Computed values

polar o-phase (Pca21) ZrO₂ (100) film with 6 layers of metal ions and vacuum on both sides, [001] polar axis, added O coverage of 2 per 26 Å² on each face, bound as peroxide by PBEsol on r²SCAN+rVV10 geometries (remark: not checked against measurements) => γ_surf (mean of both faces, relative to the crystal and free O2 at 0 K) 1.72 J m-2, E_rel w.r.t. monoclinic P21/c bulk and O₂(g) at 0 K 513.8 meV per cation, total energy of the corresponding bulk phase relative to the bulk m-phase (P21/c) 52.3 meV per cation, adsorption energy per O atom as peroxide, relative to the bare film and O₂ (negative if favorable) 0.215 eV, absolute electrostatic potential energy difference between the vacuum regions on either side of the slab 0.00 eV
a free-standing (011) film of 12 cation layers cut from polar orthorhombic (Pca21) HfO2, polar axis c, with 3 H2O taken up on each face and 1 × (H⁺ taken off on the positive face and H⁺ added on the negative face) per 37 Å² cell by LDA on r²SCAN+rVV10 geometries (remark: not checked against measurements) => γ_surf (mean of both faces, relative to the crystal and free H2O at 0 K) -0.51 J m-2, E_rel w.r.t. monoclinic P21/c bulk and H₂O(g) at 0 K -50.2 meV per cation, total energy of the corresponding bulk phase relative to the bulk m-phase (P21/c) 48.6 meV per cation, H₂O adsorption energy per cell relative to the bare film (negative = favorable) -12.787 eV
polar o-phase (Pca21) Hf₀.₅Zr₀.₅O₂ (001) film with 2 layers of metal ions and vacuum on both sides, P ∥ c, alternating Hf/Zr planes, 1 × (OH⁻ on the P+ face, H⁺ on the P− face) adsorbed per 26 Å² by LDA on r²SCAN+rVV10 geometries (remark: not checked against measurements; it may have no barrier to the lower form; only metastable) => γ_surf (mean of both faces, relative to the crystal and free H2O at 0 K) 1.19 J m-2, E_rel w.r.t. monoclinic P21/c bulk and H₂O(g) at 0 K 1024.7 meV per cation